Ti5Cr2N7 (C2/m) (C2/m order with 48% unlike pairs) was studied in revPBE, where its net magnetic moment μ equals 0.19 μB/atom. Within DFT-r2SCAN, TaS4 (P4/mcc, tetragonal) is found to have a V/N of 18.8 Å3/atom. delta-WN (P-6m2, hexagonal) ([1-100] axis strained by +1%, remaining dimensions unchanged) was studied in PET-OMat-S (machine-learned potential), where its strain energy equals 2.106 meV per atom and its applied uniaxial stress (σ > 0 for tension) equals 6.261 GPa. In2GaAlN4 (Pc) (+1.6% biaxial strain in the (001) plane, other dimensions held) was studied in HSE06@PBE, where its theoretical band-gap energy equals 1.78 eV.